DFT results

At the transition-state theory on rev-vdW-DF2//r²SCAN+rVV10 level, the reaction Mo(MeCp)(CO)2(NO) → Mo(MeCp)(CO)(NO)* + CO (Mo(MeCp)(CO)2(NO) = dicarbonyl(methylcyclopentadienyl)(nitrosyl)molybdenum) at a full inhibitor layer of acetic acid (bound by AcOH + NH2* → C2H3O2* + NH3; 4.3 per nm²) on amorphous Si3N4 film surface with NH2 and NH site densities of 4.3 and 4.3 nm⁻², respectively (supercell area 1.16 nm², p_gas = 10 Pa) (remark: not checked against measurements; an unconfirmed saddle; its edge-sharing tetrahedra may be unusually reactive; one patch of a glass that a learned potential made; the slab has a lower form; with estimated vibrations) shows a log10 of the forward rate constant from the adsorbed state (s⁻¹) at 250 °C of -14.1.
According to transition-state theory on HSE06-D3(BJ)//r²SCAN+rVV10, the reaction benzaldehyde → C7H6O(CH3)* (in which the surface's Si-C bond parts, with what it took from the surface in brackets) on methylated amorphous SiO2 as a model for SiOCH, with 2.8 Si–CH3 nm⁻² and 1.4 OH nm⁻² (supercell area 1.45 nm², p_gas = 10 Pa) (remark: r2SCAN+rVV10 missed its lab check on sticking probabilities; a lower, reacted state exists; one patch of a glass that a learned potential made; the slab may have a lower form; with estimated vibrations) has a log10 of the forward rate constant from the adsorbed state (s⁻¹) at 250 °C of -17.8.
At the transition-state theory on optB88-vdW//r²SCAN+rVV10 level, the reaction AcOH → C2H3O2* + H* (by C-H scission; AcOH = acetic acid) on Ru(0001) (clean surface) (supercell area 1.01 nm², p_gas = 10 Pa) (remark: r2SCAN+rVV10 missed its lab check on sticking probabilities) shows a log10 of the forward rate constant from the adsorbed state (s⁻¹) at 250 °C of 6.2.
At the transition-state theory on HSE06-D3(BJ)//r²SCAN+rVV10 level, the reaction [C4H12NSi]* + Ru(tmm)(CO)3 → [C4H12NSi]Ru(tmm)(CO)2* + CO (Ru(tmm)(CO)3 = tricarbonyl(trimethylenemethane)ruthenium) at a full inhibitor layer of bis(dimethylamino)dimethylsilane (bound by SiMe2(NMe2)2 + H* → SiC4H12N* + C2H7N; 1.7 per nm²), less one molecule per cell, on amorphous HfO2 surface bearing 6.7 OH groups per nm² (supercell area 1.19 nm², p_gas = 10 Pa) (remark: not checked against measurements; an unconfirmed saddle; one patch of a glass that a learned potential made; with estimated vibrations) shows a log10 of the forward rate constant from the adsorbed state (s⁻¹) at 250 °C of -12.9.
According to transition-state theory on rev-vdW-DF2//r²SCAN+rVV10, the reaction Ru(tmm)(CO)3 → Ru(CO)3* + tmm* (Ru(tmm)(CO)3 = tricarbonyl(trimethylenemethane)ruthenium) on W(110) (clean surface) (supercell area 1.13 nm², p_gas = 10 Pa) (remark: this method missed its lab check on sticking probabilities; a higher saddle may lie on the way; the adsorbed molecule has a nearly broken bond; with estimated vibrations) has a log10 of the forward rate constant from the adsorbed state (s⁻¹) at 250 °C of 4.3.
According to transition-state theory on rev-vdW-DF2//r²SCAN+rVV10, the reaction O-H* + Ru(EtCp)2 → O-Ru(EtCp)* + EtCpH (Ru(EtCp)2 = bis(ethylcyclopentadienyl)ruthenium) at a full inhibitor layer of butanethiol (bound by BuSH + OH* → C4H9S* + H2O; 3.0 per nm²) on hydroxylated m-ZrO2(-111) surface (4.5 bridging OH/nm²) (supercell area 1.33 nm², p_gas = 10 Pa) (remark: not checked against measurements; from a constrained structure, not a true saddle; with estimated vibrations) has a log10 of the forward rate constant from the adsorbed state (s⁻¹) at 250 °C of -21.6.
At the transition-state theory on HSE06-D3(BJ)//r²SCAN+rVV10 level, the reaction O-H* + Mo(NtBu)2(NMe2)2 → O-Mo(NtBu)2(NMe2)* + HNMe2 (Mo(NtBu)2(NMe2)2 = bis(tert-butylimido)bis(dimethylamido)molybdenum) at a full inhibitor layer of butylphosphonic acid (bound by BuPO3H2 + OH* → PC4H10O3* + H2O; 5.4 per nm²) on amorphous Al2O3 surface bearing 7.2 OH groups per nm² (supercell area 1.11 nm², p_gas = 10 Pa) (remark: not checked against measurements; crowded by its periodic images; from a constrained structure, not a true saddle; one patch of a glass that a learned potential made; the reference layer relaxed to a lower form; the slab has a lower form; with estimated vibrations) shows a log10 of the forward rate constant from the adsorbed state (s⁻¹) at 250 °C of -166.9.